First-principles data

Cd3MgSTe3 (Pm, #6)
functional: DFT-PBEsol
computed smallest direct gap: 0.449 eV

MgCd3Te4 (P-4m2)
functional: DFT-r2SCAN
computed smallest direct gap: 1.555 eV